First-principles data

We ran rev-vdW-DF2 on gaseous Mo(C5H5)(allyl)(CO)2 (from the crystal with space group P21/c, 8 formula units per primitive cell, hypothetical packing copied from the Cr analogue, an ordered model of a disordered crystal) and found that its harmonic wavenumber of the lowest-frequency vibrational mode is 32 cm^-1.